In adatom at a close-packed Cu(100) step by transition-state theory on RPBE with r²SCAN+rVV10's prefactor (remark: the same calculation in r2SCAN+rVV10 missed its lab check on barriers) -> rate per path of descending the step by a hop (25 °C) 1.2e+07 s⁻¹, rate per path of descending the step by a hop (100 °C) 1.3e+08 s⁻¹, rate per path of descending the step by a hop (250 °C) 2.1e+09 s⁻¹, rate per path of descending the step by a hop (400 °C) 9.5e+09 s⁻¹
Pt adatom at a close-packed Al(100) step by transition-state theory on PBEsol with r²SCAN+rVV10's prefactor (remark: the same calculation in r2SCAN+rVV10 missed its lab check on barriers) -> rate per path of descending the step by a hop (25 °C) 8.2e-23 s⁻¹, rate per path of descending the step by a hop (100 °C) 7.4e-16 s⁻¹, rate per path of descending the step by a hop (250 °C) 6.2e-08 s⁻¹, rate per path of descending the step by a hop (400 °C) 0.0015 s⁻¹